DFT results

compound & symmetry & case & functional & remark & result \\
\hline
reaction [Ni(H$_2$O)$_6$]²⁺ + CH$_2$N$_5$⁻ ⇌ [Ni(CH$_2$N$_5$)(H$_2$O)$_5$]⁺ + H$_2$O in aqueous solution & - & ligand, in any protonation state: 5-aminotetrazolate & PBE0-D3(BJ)/SMD//B3LYP-D4 with 12 explicit outer waters & the same calculation in ωB97M-V/SMD missed its lab check; the method's mean absolute error on like measurements is 2.2 log units & log10 of the binding constant at 25 °C 4.6 \\
a free-standing (011) film of 12 cation layers cut from monoclinic (P21/c) Hf0.5Zr0.5O2 & - & Hf and Zr in alternate planes, bare & one-shot HSE06 on r2SCAN+rVV10 orbitals and geometries & this method missed its lab check; the k-mesh can miss a band edge & ionisation energy (from the bulk band edge, mean of both faces) 7.04 eV \\
V_W vacancy in freestanding 1L-WSe$_2$ (2H phase) at biaxial strain ε = +4% (tensile) & - & - & rev-vdW-DF2 & such values missed their lab check & transition level above valence band (+1/0) -0.22 eV; transition level below conduction band (+1/0) 1.31 eV; transition level relative to the vacuum level (+1/0) -5.64 eV; transition level above valence band (0/-1) 0.82 eV; transition level below conduction band (0/-1) 0.27 eV; transition level relative to the vacuum level (0/-1) -4.60 eV \\
pair of neutral Ar and Lu atoms in vacuum & - & lowest-lying state found, measured from the free-atom dissociation limit & scalar-relativistic Hartree-Fock & not checked against measurements & interaction energy (2.2 Å apart) 2.413 eV; interaction energy (2.4 Å apart) 1.439 eV; interaction energy (2.6 Å apart) 0.937 eV; interaction energy (2.8 Å apart) 0.635 eV; interaction energy (3 Å apart) 0.417 eV; interaction energy (3.25 Å apart) 0.252 eV \\
Σ55 (756)[11-2] symmetric tilt grain boundary in fcc Al & - & - & LAK + Landauer transport & the same calculation in r2SCAN missed its lab check & specific resistance 0.332 fΩ m²; mean electron reflection probability 31.2 %; Landauer conductance per area 0.9409 ×10¹⁵ S/m² \\
InGaZnO$_4$ & P2/m & substitutional P impurity at the O site, cation-ordered model, O sublattice site surrounded by 3 In + 1 Zn at 2.12 Å on average, spin moment 0 μB at charge +7 and 1 μB at charge +6, higher-energy local minimum at charge +7 & DFT-r2SCAN & it has rearranged away from the named sites; one charge is never the lowest (negative U); an unsure charge correction; one vibration describes it poorly; one charge would lose its carrier to a band; such barriers missed their lab check, and real ones can be far lower & classical capture barrier from the configuration-coordinate curves (hole capture at charge +6) 0.68 eV \\
SiH$_2$F(a) → SiH$_2$(a) + F(a) on NiSi(111)-Ni/Si & - & - & rev-vdW-DF2 & - & F-Si distance in the transition state (breaking bond) 2.46 Å; magnitude of the transition state's imaginary frequency (rigid slab) 138 cm-1; net Bader charge on the adsorbate in the transition state -0.42 e; zero-point correction to the forward barrier -0.05 eV \\
second activated complex formed when an aqueous OH⁻ ion cleaves the silicon–oxygen bond of the SiO$_2$ model compound Si(OH)$_2$F-OSi(OH)$_3$ & - & 3 further explicit waters, etchant at 1 mol/L, associative path; at this point: Si-O breaks & B3LYP-D4/C-PCM & - & Si-O distance (bond to the leaving group) 2.351 Å; magnitude of the imaginary frequency 124 cm-1 \\
rutile modification of TiO$_2$ & - & (110) film strained 50% of the way to the lattice of IrO2, space group Cmm2 & DFT (LDA) & not checked against measurements & strain energy relative to the stress-free cell 48.5 meV per formula unit; mean in-plane stress (positive if tensile) 5.7 GPa; strain imposed on the film's plane through the basal lattice constant (positive if tensile) -1.23 %; strain imposed on the film's plane through lattice constant c (positive if tensile) 3.78 % \\
dissociative ionization of gaseous NbI by electron impact to form Nb⁺ + I + 2 e⁻ & - & - & CCSD(T)//ωB97X-D3(BJ) & not checked against measurements; includes a large, rough spin-orbit shift; an atom's spin-orbit lowering may be too small & thermochemical threshold energy at 0 K 9.92 eV \\
gas-phase reaction AlBrCl2 → AlBrCl + Cl & - & - & ωB97M-V//PBE0-D3(BJ) & not checked against measurements & reaction enthalpy at 298 K 484.2 kJ/mol \\
Hf & P6$_3$/mmc & H bound to a monovacancy, H coordinated by 3 Hf & PBEsol on rescaled r2SCAN geometries & - & binding energy of interstitial H to the vacancy (positive if they attract, without zero-point energy) 0.40 eV; binding energy of interstitial H to the vacancy (positive if they attract, with zero-point energy from r2SCAN) 0.40 eV \\
Mo(110) with a terrace Br coverage of 3.6 nm⁻² & - & etch step *MoBr3 + *Br → MoBr4(g) (the Mo is an adatom, and takes Br from the terrace), 1.12 nm² surface cell & rev-vdW-DF2//r2SCAN+rVV10 & not checked against measurements & activation barrier (from an intermediate) 0.28 eV; reverse barrier (from an intermediate) 0.44 eV \\
Al$_2$O$_3$(0001) (α phase, bare surface) & - & etch step CH3F(g) → CH3 (on 1 O) + F (on 1 Al) (CH3F breaking its C-F bond), 1.37 nm² surface cell & rev-vdW-DF2//r2SCAN+rVV10 & not checked against measurements & adsorption energy before reaction (negative if bound) -0.90 eV; reaction energy (from the separated reactants to the product) -1.76 eV \\
indium gallium oxide (amorphous, 1 In per 1 Ga) & - & metal with a share of the trapped electrons at an O vacancy (charge 0) & r2SCAN ΔSCF & not checked against measurements; a learned potential made the glass; some sites may ionize in a larger cell; some sites aren't minima in HSE06; some sites include a lasting rearrangement of the glass & core-level Ga 2p binding-energy shift (relative to its element's mean in the defect-free film, mean over 14 sites where that is Ga) -0.43 eV; core-level Ga 2p binding-energy shift (relative to its element's mean in the defect-free film, lowest of 14 sites where that is Ga) -1.03 eV; core-level Ga 2p binding-energy shift (relative to its element's mean in the defect-free film, highest of 14 sites where that is Ga) -0.13 eV; scatter (1σ) of the core-level Ga 2p binding-energy shift (over 14 sites where that is Ga) 0.25 eV; core-level Ga 2p binding-energy shift (relative to its element's mean in the defect-free film, mean over the 11 sites where it's bonded to 3 O) -0.41 eV; core-level Ga 2p binding-energy shift (relative to its element's mean in the defect-free film, mean over the 3 sites where it's bonded to 4 O) -0.53 eV \\
slab model of the tetragonal ZrO$_2$ (100) surface (P42/nmc, free-standing, 8 cation layers) & - & indexing cell 3.6 × 3.6 × 5.2 Å, biaxial strain: -3%, adsorbates: none & r2SCAN+rVV10 & not checked against measurements; the film left that phase as it relaxed, and what it became depends on the search; the k-mesh can miss a band edge & ionisation energy (mean of both faces) 6.38 eV; electron affinity (mean of both faces) 2.79 eV; calculated band gap (counting any surface states) 3.6 eV \\